Formula & Space group & Theory & VRH shear modulus G [GPa] & Hill-averaged Young's modulus [GPa] & Poisson's ratio from the Hill-averaged bulk and shear moduli \\
\hline
monoclinic BiS$_{2}$Sb$_{3}$Te$_{4}$ & No. 6 & PET-OMat-S+D3(BJ) (machine-learned potential) & 17.98 & 45.62 & 0.269 \\